Simulation summary

| crystal | space group | case | method | remark | shortest Ru–O separation, defect charge -4 [Å] | Ru off-site displacement, q = -4 [Å] |
|---|---|---|---|---|---|---|
| PbZrO3 | Pbam | Ru on Zr's site | r2SCAN | this charge state isn't settled | 2.00 | 0.95 |